DFT results

When the (10-11) surface of HgCd2O3 [R-3m] is calculated with r²SCAN, the surface formation energy is 0.7 J/m2.